When a Si dangling bond (backed by two Si and one Ge, a centre of the Pb family) near the interface of SiO2 on strained Si0.75Ge0.25(001), lattice-matched in-plane to Si (0.9 Å into the Si0.75Ge0.25 from interface 1, total charge +1, reaction: Si-H → bare Si + H in a nearby bond) is calculated with HISS (remark: one path at one site in one model; more than one step, with one saddle converged; the same calculation in HSE06 missed its lab check), the energy of the transition state relative to the neutral passivated site alone and a hole at the valence edge of Si0.75Ge0.25 is 2.76 eV.